Simulation summary

At the DFT-HSE06 level, In5Ga2P5As2 (R3m) ((0001) plane strained biaxially by +1.5%, remaining dimensions unchanged) shows a theoretical electronic band gap of 0.79 eV. At the DFT-HSE06 level, Sr2BiNbO6 (R-3) (using the Ba2BiNbO6 cell parameters) shows a theoretical electronic band gap of 3.24 eV.